DFT results

Compound  Case  Functional  Shortest adsorbate–surface Cl–Mo distance (Cl of the adsorbate, Mo of the surface) [Å]  Nearest-neighbour distance from the molecule's Hf to inhibitor O [Å]  Height of the precursor Hf atom above the topmost heavy atom of the undisturbed layer [Å]  net QTAIM (Bader) charge of the adsorbed species [e]
Mo(110) (clean surface)  HfCl4 adsorbed on a full inhibitor layer of acetic acid (bound by AcOH → C2H3O* + O* + ½ H2; 3.9 per nm²), less one molecule per cell,, lateral cell area: 1.54 nm²  r²SCAN+rVV10  2.53  2.06  -0.4  -0.14